## InAl3As4 (space group P-43m), C on In's site, an ordered alloy
DD-RSH-CAM results
distance from the C atom to its nearest neighbour, As (charge +1): 2.10 Å
displacement of the C atom from the lattice site (charge +1): 0.04 Å
distance from the C atom to its nearest neighbour, As (charge 0): 2.16 Å
displacement of the C atom from the lattice site (charge 0): 0.02 Å
distance from the C atom to its nearest neighbour, As (charge -1): 2.23 Å
displacement of the C atom from the lattice site (charge -1): 0.01 Å

## amorphous In-Ga-Zn oxide (In:Ga:Zn = 4:1:1), In atom (bonded to 6 O; 3.90 Å from the defect) at an O vacancy holding one H (charge +1; as H on metal; the missing O was bonded to 4 In; nearest metals In at 2.1 Å, In at 2.3 Å, In at 2.5 Å, In at 2.6 Å and Ga at 3.3 Å)
HSE06 on r²SCAN geometries results
remark: such values missed their lab check, which had only other elements; a learned potential made the glass
quadrupole coupling C_Q of ¹¹⁵In: -172 MHz

## Ni2Al3 (space group P-3m1), free-standing 2.84 nm thick (10-10) film, 25 atomic layers, both faces Al-terminated
r²SCAN results
remark: this method missed its lab check on elements' work functions
work function: 3.99 eV

## indium gallium oxide (amorphous, 1 In per 1 Ga), In atom (bonded to 5 O; 3.27 Å from the defect) at an O vacancy holding two H (charge 0; as two H on metals; the missing O was bonded to 2 In and 2 Ga; nearest metals Ga at 2.2 Å, Ga at 2.2 Å, In at 2.3 Å, In at 2.8 Å and In at 3.4 Å)
HSE06 on r²SCAN geometries results
remark: such values missed their lab check, which had only other elements; a learned potential made the glass
quadrupole coupling C_Q of ¹¹⁵In: -85 MHz